HSE06 gives Mg4ZnSe5 (P21) a calculated band gap E_g of 3.5 eV. an optimally tuned hybrid (PBE-based) gives zircon ScVO4 a calculated lowest direct band gap minus fundamental band gap from the optimally tuned hybrid of 0.00 eV, a tuned fraction of short-range exact exchange of 21.4 % and a spread of the WF selected for tuning of 1.10 Å². r²SCAN predicts that orthorhombic W4Re (Fmmm, #69) (remark: with spin-orbit coupling) has an energy relative to competing phases of 54 meV atom⁻¹. r²SCAN predicts that a (101) slab of tetragonal Zr2Si (I4/mcm, #140) has an E_surf of 2.1 J/m2.